Computed values

Calculations on hexagonal TaNb2Se5 [P63/mmc] with r2SCAN+rVV10 yield a formation energy of -0.91 eV per atom.
With r2SCAN+U+rVV10, we obtain for monoclinic Bi3CuO6 [P2/m] a formation energy of -1.15 eV per atom.
With r2SCAN+rVV10, we obtain for trigonal Y3Ni16P4Se14 [P-3] (spin-restricted) a formation energy of -0.68 eV per atom.
Calculations on orthorhombic VOBr [Pmmn] with r2SCAN+rVV10 yield a formation energy of -2.00 eV per atom.
With r2SCAN+rVV10, we obtain for monoclinic CdGaAsO [P2] a formation energy of -0.87 eV per atom.
With r2SCAN, we obtain for monoclinic LaPtNbO6 [P21/c] a formation energy of -2.38 eV per atom.
Calculations on monoclinic CuHfTaTe5 [P21/c] with r2SCAN+rVV10 yield a formation energy of -0.54 eV per atom.
With r2SCAN, we obtain for tetragonal Rb2TlGaO4 [I-4] a formation energy of -1.54 eV per atom.
Calculations on γ-CuBr [F-43m] with r2SCAN yield a formation energy of -0.33 eV per atom. Experimentally, it has a formation enthalpy of -105 kJ/mol (single crystal, 298.15 K).
With r2SCAN+U, we obtain for monoclinic Cr2VO5 [Cc] a formation energy of -2.38 eV per atom.
With r2SCAN+U+rVV10, we obtain for monoclinic ordered MoOBr0.5Cl2.5 [Pc] a formation energy of -1.22 eV per atom.
Calculations on monoclinic Ag3InGeO5 [Cm] with r2SCAN yield a formation energy of -1.06 eV per atom.
With r2SCAN, we obtain for YGaO2 [P31m] a formation energy of -2.75 eV per atom.
With r2SCAN+rVV10, we obtain for trigonal FeIn2Te4 [P-3m1] a formation energy of -0.27 eV per atom.
Calculations on Re4Sb2Se11 [P1] with optB86b-vdW yield a formation energy of -0.30 eV per atom.
Calculations on tetragonal Cr25Ge3 [P-4m2] with r2SCAN yield a formation energy of 0.01 eV per atom.
With r2SCAN, we obtain for monoclinic CuTi2S4 [Pm] a formation energy of -1.29 eV per atom.
With r2SCAN, we obtain for La3Mg3PtSi2 [P-62m] a formation energy of -0.77 eV per atom.
With r2SCAN+rVV10, we obtain for triclinic Cu2SnPS4F [P-1] a formation energy of -0.63 eV per atom.
With r2SCAN+rVV10, we obtain for orthorhombic NiAlAsSe [Pmmn] a formation energy of -0.41 eV per atom.
With r2SCAN+rVV10, we obtain for MnFeSe2I [C2/m] a formation energy of -0.56 eV per atom.
Calculations on cubic Sr4ScV3O12 [Im-3m] with r2SCAN yield a formation energy of -3.13 eV per atom.
With r2SCAN, we obtain for rhombohedral Fe3Rh5Si2 [R-3m] a formation energy of -0.47 eV per atom.
Calculations on monoclinic LiFeGe [P21/m] with r2SCAN yield a formation energy of -0.15 eV per atom.